{"formula": "Ta3Ir2PdGaAlIn", "sg": "No. 6", "case": "-1.5% uniaxial strain along [001]", "xc": "r2SCAN meta-GGA", "volume per atom [Å^3/atom]": 16.1}
{"formula": "BiTeF", "sg": "P63mc", "xc": "DFT-LDA", "volume per atom [Å^3/atom]": 25.4}
{"formula": "Sc2Pt8P", "sg": "No. 123", "case": "at 4.5 GPa", "xc": "r2SCAN meta-GGA", "volume per atom [Å^3/atom]": 15.4}
{"formula": "Mg2Sc6O", "sg": "No. 225", "case": "-1.2% biaxial strain in the (001) plane", "xc": "DFT (PBEsol)", "volume per atom [Å^3/atom]": 20.0}